At the BEEF-vdW level, rubidium calcium trichloride (space group P4/mbm, no. 127) shows a me* of 0.44 m0.
At the DFT-r2SCAN level, Zn5MgS4Se2 (space group P3m1, no. 156) (pressure: 4 GPa) shows a me* of 0.20 m0.
According to mBJ, ZnCdTe2 (space group Pna2_1, no. 33) (-1.2% [001] uniaxial strain) has a me* of 0.15 m0.
At the WC level, MgSrO4 (space group C2, no. 5) (biaxial ε∥ = +1%, (100) plane) shows a me* of 1.35 m0.
According to EV93, BaSiSe3 (space group C2/m, no. 12) has a me* of 0.79 m0.
At the r2SCAN+rVV10 level, Al3InSTe5 (space group Cm, no. 8) (pressure: 3 GPa) (remark: doubtful) shows a me* of 0.25 m0.
At the HSE06+D3(BJ) level, Au2N2C2SO (space group Pm, no. 6) shows a me* of 0.84 m0.
According to vdW-DF2, ZnPb5Se6 (space group C2/m, no. 12) (+2% [001] uniaxial strain) (remark: doubtful) has a me* of 0.19 m0.
At the HSE06+D3(BJ) level, CH3Cl (space group P2_1/c, no. 14) (pressure: 4 GPa) shows a me* of 1.45 m0.
According to DFT-PBEsol, BaSr4O5 (space group I4/m, no. 87) (remark: doubtful) has a me* of 0.50 m0.
According to rev-vdW-DF2, Sc2H2ClBr3 (space group P3m1, no. 156) has a me* of 1.75 m0.
At the HSE06+D3(BJ) level, C9H5N (space group P-1, no. 2) (biaxial ε∥ = +1.5%, (001) plane) shows a me* of 1.90 m0.
At the DFT-r2SCAN level, silver vanadium trioxide (space group R-3, no. 148) (remark: doubtful) shows a me* of 2.42 m0.
At the DFT-r2SCAN level, C4H7BrINTe2 (space group Cc, no. 9) (remark: doubtful) shows a me* of 2.58 m0.
At the DFT (LDA) level, calcium thioaluminate (space group I422, no. 97) shows a me* of 0.48 m0.
At the r2SCAN+D3(BJ) level, diarsenic trisulfide (space group P-1, no. 2) (+1.5% [010] uniaxial strain) (remark: doubtful) shows a me* of 0.93 m0.